Computed values

NiCuBi2 (P-3m1)
functional: r2SCAN
nearest neighbours (Ni–Cu): 2.61 Å
nearest neighbours (Ni–Bi): 2.73 Å

YAu2In2 (Pmmn)
functional: r2SCAN
nearest neighbours (Au–In): 2.81 Å
nearest neighbours (Y–Au): 2.91 Å

In5Ga2Bi5 (C2/m)
functional: r2SCAN+rVV10
nearest neighbours (In–Ga): 2.84 Å
nearest neighbours (Ga–Bi): 2.88 Å
nearest neighbours (In–In): 3.12 Å

Zr11Co4Cu9 (Cmmm)
functional: r2SCAN
nearest neighbours (Zr–Co): 2.53 Å
nearest neighbours (Co–Cu): 2.65 Å
nearest neighbours (Zr–Cu): 2.76 Å

C20H18N4O4 (P-1)
functional: r2SCAN+rVV10
nearest neighbours (C–H): 1.08 Å
nearest neighbours (C–O): 1.21 Å
nearest neighbours (C–N): 1.32 Å

Ag2MgInS4 (I-4)
functional: r2SCAN
nearest neighbours (Mg–S): 2.45 Å
nearest neighbours (In–S): 2.47 Å
nearest neighbours (Ag–S): 2.51 Å

YRhGe3 (Pmn21)
functional: r2SCAN
nearest neighbours (Rh–Ge): 2.37 Å
nearest neighbours (Y–Ge): 2.87 Å

SrCo3P2 (C2/m)
functional: r2SCAN
nearest neighbours (Co–P): 2.17 Å
nearest neighbours (Sr–P): 2.99 Å

Ni2HTeO6 (P1)
functional: r2SCAN+U
nearest neighbours (H–O): 0.98 Å
nearest neighbours (Te–O): 1.87 Å
nearest neighbours (Ni–O): 1.89 Å

CsDyMgCl6 (P312)
functional: r2SCAN+rVV10
nearest neighbours (Mg–Cl): 2.51 Å
nearest neighbours (Dy–Cl): 2.63 Å
nearest neighbours (Cs–Cl): 3.43 Å

Ni2Nb9S6 (P-62m)
functional: r2SCAN
nearest neighbours (Nb–S): 2.39 Å
nearest neighbours (Ni–Nb): 2.52 Å

NbGeSb (P4/nmm)
functional: r2SCAN
nearest neighbours (Ge–Ge): 2.64 Å
nearest neighbours (Nb–Ge): 2.75 Å
nearest neighbours (Nb–Sb): 2.88 Å